First-principles data

At the r²SCAN+rVV10 level, the reaction B-C + H2O → B-OH + H-C of one molecule with one B-C bond in amorphous SiBCN with 8% H (modelled as Si28B24N54C8H10) (at one 1.6 Å bond picked as typical, with the attacked B bonded to 2 N and 1 C, and the leaving C to 4 B at angles of 108°, 118° and 119° to the bond, with the molecule beside it, before it reacts) (remark: the glass is a bond-switching model) shows a distance between the attacked B and the leaving C of 1.60 angstrom, a distance between the attacked B and the O of the molecule of 3.32 angstrom, an O(molecule)–H(transferred) distance of 0.97 angstrom and a distance between the leaving C and the transferred H of 3.11 angstrom.